Calculated properties

Task: estimate the r2SCAN meta-GGA result for an In atom (bonded to 6 O; 3.25 Å from the defect) at interstitial H (charge -1; as H on metal; nearest metals Zn at 1.6 Å, Zn at 1.8 Å, Ga at 2.6 Å, Zn at 2.7 Å and In at 3.2 Å) in non-crystalline InGaZnO4 (remark: not checked against measurements; a learned potential made the glass; usually not the lowest form at this charge; without the cell's charged background, about 0.2 eV higher per unit of positive charge; with the core hole its sign may differ).
Answer: In 1s binding energy shift in the initial-state approximation, relative to the In mean in the pristine film -0.08 eV and initial-state contribution to the In 1s binding energy shift, referenced to the same atom with no defect present -0.02 eV